First-principles data

* hexagonal Sr2Mg12Sn7 (P-6, hexagonal): r2SCAN mean atomic volume 25.5 Å^3/atom
* Cs2BaV3F12 (C2/m): r²SCAN+U mean atomic volume 16.9 Å^3/atom
* orthorhombic UW3O11 (Pmma, orthorhombic): r²SCAN+U mean atomic volume 13.6 Å^3/atom
* Hf2SnP (P63/mmc): r2SCAN mean atomic volume 20.5 Å^3/atom